According to GGA-PBEsol, Sn-site Sb (5-fold site) in LaCu2Sn2 (P4/nmm) (25% Sb-doped) has an electronic DOS in a window of about ±0.4 eV centered on the Fermi energy of 0.293 states/eV per atom.